Calculated properties

Calculations on TiSnS4 in P-3m1 (+1.6% biaxial strain in the (0001) plane) with PET-MAD-S 1.6+D3(BJ) (machine-learned potential) yield an atomic volume of 21.5 A^3/atom.
In experiments on Fe (Im-3m), the saturation moment per atom is 2.221 μB. With r2SCAN, we obtain for ferrite (Fe) a total magnetic moment per atom of 2.60 μ_B/atom.